At the MS0 level, a Mg substitutional on Sc in Rh3ScB4 [#176] (1 in 4) (remark: doubtful: it includes the strain energy of another functional's geometry) shows a substitution energy E_sub of 2.05 eV. According to r2SCAN+D3(BJ), a P substitutional on Te (site 1 of 4) in Cd2BeMgTe4 [#1] (1 in 16) has a substitution energy E_sub of 1.63 eV. At the HSE06 level, a Pt substitutional on Au in AuLa2Ge [#123] (1 in 8) shows a substitution energy E_sub of -0.67 eV. According to r2SCAN+D3(BJ), a Si substitutional on Bi in BiSe2 [#2] (1 in 12) (remark: doubtful: it includes the strain energy of another functional's geometry) has a substitution energy E_sub of 1.42 eV.